First-principles data

Formula; Symmetry; Theory; Result
monoclinic NaV₂SbO₈; C2/m; r2SCAN meta-GGA; "closest V–O contact distance 1.60 Å; closest Sb–O contact distance 1.97 Å; closest Na–O contact distance 2.42 Å"
monoclinic BiSb₉; Cm; r2SCAN+rVV10; "d_NN(Sb–Sb) 2.91 Å; closest Bi–Sb contact distance 3.00 Å"